Q: What does transition-state theory on r2SCAN+rVV10 (no better than guessing on published processes) give for the initial uptake of MoOF4 with no inhibitor on bare C54-TiSi2(001) vs. a-SiO2 (4.1 OH/nm²) (precursor at 10 Pa) (remark: this method missed its lab check on sticking probabilities; first steps on ideal surfaces, not a film's selectivity; one patch of a glass that a learned potential made; the slab has a lower form; this approach missed its lab check on selectivity; uptake on TiSi2(001) may be too high)?
A: The orders of magnitude in uptake-rate ratio, TiSi2(001) over SiO2, at 250 °C is 0.0, the orders of magnitude in uptake-rate ratio, TiSi2(001) over SiO2, at 400 °C is 0.5 and the orders of magnitude in uptake-rate ratio, TiSi2(001) over SiO2, at 550 °C is 1.1.